First-principles data

crystal; symmetry; theory; result
LuPdZn; P-62m; r2SCAN; "interband ε2 (3 eV) 9.2; interband ε2 (5 eV) 5.2"
Ba3Cu; P4/mmm; r2SCAN; "interband ε2 (3 eV) 5.5; interband ε2 (5 eV) 3.0"
Mg2NiRh; P4/mmm; r2SCAN; "interband ε2 (3 eV) 6.7; interband ε2 (5 eV) 4.6"
BaGa2Sn2; I4/mmm; r2SCAN; "interband ε2 (0.5 eV) 28; interband ε2 (0.75 eV) 12; interband ε2 (1 eV) 9.0; interband ε2 (1.25 eV) 9.0; interband ε2 (1.5 eV) 15; interband ε2 (2 eV) 28"
BaSrCuTe3; Cmcm; r2SCAN+rVV10; "interband ε2 (0.5 eV) 18; interband ε2 (0.75 eV) 16; interband ε2 (1 eV) 9.6; interband ε2 (1.25 eV) 2.6; interband ε2 (1.5 eV) 1.3; interband ε2 (2 eV) 0.51"
Ba2CaMg3Sn4; P-4m2; r2SCAN; "interband ε2 (3 eV) 15; interband ε2 (5 eV) 4.4"
Zr4GeSi3; Pm; r2SCAN; "interband ε2 (3 eV) 14; interband ε2 (5 eV) 11"
cubic Laves phase EuAl2; -; r2SCAN; "interband ε2 (0.5 eV) 78; interband ε2 (0.75 eV) 67; interband ε2 (1 eV) 39; interband ε2 (1.25 eV) 25; interband ε2 (1.5 eV) 23; interband ε2 (2 eV) 20"